DFT results

Cs2NiIClBr2 [#6] was studied in r2SCAN, where its elastic Debye temperature equals 119.9 K. Within HSE06, AuPb [#194] is found to have an elastic Debye temperature of 125.8 K. Ir2In5 [#15] was studied in PBEsol, where its elastic Debye temperature equals 202.0 K. Within PBEsol, Ga2In4AsSb5 [#25] is found to have an elastic Debye temperature of 212.7 K. TiMo [#59] was studied in r2SCAN, where its elastic Debye temperature equals 411.2 K. Within SevenNet-l3i5 (machine-learned potential), InAl2Ga2Sb3As2 [#8] is found to have an elastic Debye temperature of 225.6 K. Within PBEsol, CrPtF6 [P-1] is found to have an elastic Debye temperature of 297.3 K. Mg2AuAlTe4 [#121] was studied in vdW-DF-cx, where its elastic Debye temperature equals 162.4 K. Within SevenNet-l3i5 (machine-learned potential), NbNi3 [#194] is found to have an elastic Debye temperature of 308.3 K. Within HSE06, NbW4Mo [#12] is found to have an elastic Debye temperature of 389.3 K. Within MACE-MPA-0 (machine-learned potential), Mn3Pd [P-4m2] (remark: doubtful) is found to have an elastic Debye temperature of 366.6 K. Within PBEsol, Na2CdPb [#63] is found to have an elastic Debye temperature of 149.6 K.